DFT results

WC gives the point defect O$_{\mathrm{C}}$ (site 2 of 4) in monoclinic niobium titanium carbide NbTi$_{5}$C$_{6}$ (No. 10) (1 of 24 replaced) a D(E) averaged from about 0.4 eV below to about 0.4 eV above E$_{F}$ of 0.246 states/eV per atom.
PBEsol predicts that tetragonal lanthanum tin phosphide La$_{8}$Sn$_{5}$P (No. 82) has a D(E) averaged from about 0.4 eV below to about 0.4 eV above E$_{F}$ of 0.742 states/eV per atom.
LDA gives the neutral point defect Va$_{\mathrm{Ru}}$ (14-fold site) in tetragonal vanadium ruthenium silicide VRu$_{3}$Si$_{2}$ (No. 123) (24 atoms/cell) a D(E) averaged from about 0.4 eV below to about 0.4 eV above E$_{F}$ of 0.601 states/eV per atom, a net spin magnetisation per cell of 0.005 μ_B and a largest local spin magnetic moment μ$_{spin}$ of 0.001 μ_B.
HSE06+D3(BJ) gives the point defect Cl$_{\mathrm{Se}}$ (next to 1 Ti and 2 Zr) in monoclinic zirconium titanium selenide ZrTiSe$_{4}$ (No. 10) (1 of 16 replaced) a D(E) averaged from about 0.4 eV below to about 0.4 eV above E$_{F}$ of 0.279 states/eV per atom.
r²SCAN+rVV10 gives the point defect Ni$_{\mathrm{As}}$ (site 1 of 2) in hexagonal Sc$_{4}$As$_{3}$Te (No. 194) (1 of 18 replaced) a D(E) averaged from about 0.4 eV below to about 0.4 eV above E$_{F}$ of 0.361 states/eV per atom.
HSE06 gives the neutral point defect H$_{\mathrm{i}}$ in trigonal Y$_{3}$AgIn$_{5}$ intermetallic (No. 157) (27 atoms/cell) a D(E) averaged from about 0.4 eV below to about 0.4 eV above E$_{F}$ of 0.364 states/eV per atom.
r2SCAN predicts that the neutral point defect Se$_{\mathrm{i}}$ in tetragonal La$_{5}$GeSe$_{4}$ (No. 87) (30 atoms/cell) has a D(E) averaged from about 0.4 eV below to about 0.4 eV above E$_{F}$ of 0.423 states/eV per atom.
LDA predicts that a neutral Mg vacancy (8-fold site) in Mg3La4Zn (P4/mmm) (32-atom cell) has a D(E) averaged from about 0.4 eV below to about 0.4 eV above E$_{F}$ of 1.053 states/eV per atom.
PBEsol predicts that tetragonal Ti$_{3}$CuZn$_{2}$ intermetallic (No. 123) has a D(E) averaged from about 0.4 eV below to about 0.4 eV above E$_{F}$ of 1.119 states/eV per atom.
HSE06 predicts that rhombohedral Pt$_{6}$Te$_{7}$I (No. 160) (distant dopant pair) has a D(E) averaged from about 0.4 eV below to about 0.4 eV above E$_{F}$ of 0.262 states/eV per atom.
PBEsol gives the neutral point defect Vac$_{\mathrm{Co}}$ (site 11 of 11) in monoclinic Co$_{11}$Pd$_{3}$Ni$_{2}$ intermetallic (No. 6) (32 atoms/cell) a D(E) averaged from about 0.4 eV below to about 0.4 eV above E$_{F}$ of 1.007 states/eV per atom, a spin polarization near the Fermi level of -65.08 %, a net spin magnetisation per cell of 40.71 μ_B and a largest local spin magnetic moment μ$_{spin}$ of 1.832 μ_B.
r²SCAN+D3(BJ) gives monoclinic Hf$_{3}$SnS$_{4}$Se$_{2}$Te$_{2}$ (No. 8) a D(E) averaged from about 0.4 eV below to about 0.4 eV above E$_{F}$ of 0.162 states/eV per atom and an energy of mixing ΔE$_{mix}$ (reference states: Hf$_{2}$S$_{2}$SeTe and Sn$_{2}$S$_{2}$SeTe, both in space group Pm) of 28.23 meV atom⁻¹.
HSE12s gives triclinic Nb$_{2}$Mo$_{2}$S$_{5}$Se$_{3}$ (No. 1) a D(E) averaged from about 0.4 eV below to about 0.4 eV above E$_{F}$ of 0.400 states/eV per atom.
LDA predicts that Cu substituting for Co (site 2 of 2) in Co3NiAl4 (P4/mmm) (1 in 12) has a D(E) averaged from about 0.4 eV below to about 0.4 eV above E$_{F}$ of 0.518 states/eV per atom and a largest local spin magnetic moment μ$_{spin}$ of 0.001 μ_B.
BEEF-vdW predicts that orthorhombic Sr$_{2}$Rh$_{4}$ZnGa$_{3}$ intermetallic (No. 21) has a D(E) averaged from about 0.4 eV below to about 0.4 eV above E$_{F}$ of 0.381 states/eV per atom.
HISS gives the point defect Pb$_{\mathrm{Ti}}$ in Ni3Sn-type Ti$_{3}$In (1 of 18 replaced) (remark: doubtful: the average over energy may be far from the value at the Fermi level itself, and can even change the other way) a D(E) averaged from about 0.4 eV below to about 0.4 eV above E$_{F}$ of 0.648 states/eV per atom.